Cu2Pt2STe3 (I4/mmm) was studied in DFT-PBE (remark: doubtful: it includes the strain energy of another functional's geometry), where its formation energy referenced to the P4/mmm phases of PtCuTe2 and PtCuS2 equals 60.94 meV atom⁻¹.